[AM05] (100)-oriented orthorhombic MoB surface, 6.3 Å thick film: work function φ = 4.09 eV
[DFT (PBEsol)] IrPt, film, in (001) orientation,, ca. 8 Å thick, outermost iridium exchanged for nickel: work function φ = 5.27 eV
[r2SCAN meta-GGA] (10-10)-oriented trigonal Pb3Sn3S2Se4 surface (P-3m1), 10.9 Å thick film: electron affinity = 4.03 eV
[r2SCAN meta-GGA] tetragonal In4SbTe3 (I4/mmm): density of states within about 0.4 eV of the Fermi energy = 0.337 states/eV per atom
[DFT (PBEsol)] K2MgGeSe4, film, in (100) orientation,, film thickness ~12 Å, plane indexed on the ordered lattice, S replacing the outermost Se atoms: average nearest-neighbour interatomic distance = 2.594 Å, vertical distance between the top and bottom atoms = 10.23 Å, substituent–host nearest-neighbor distance in the film = 2.236 Å
[MS1] Sr2Fe3O3Se2 (Pbam), Sb substituting for Se, 1 in 8 (remark: doubtful: it includes the strain energy of another functional's geometry): energy of substitution = 2.00 eV
[r2SCAN meta-GGA] CaAuGa6 (P4/mmm), Cu substituting for Au, 1 in 4: a = 4.393 Å, lattice constant c = 7.963 Å, mean distance between the dopant and its 8 nearest neighbours = 2.507 Å, relative change in volume per atom = -1.381 %
[BEEF-vdW] (001)-oriented tetragonal TiTaSb surface (I4/mmm), 21.4 Å thick film: density of states within about 0.2 eV of the Fermi energy = 0.781 states/eV per atom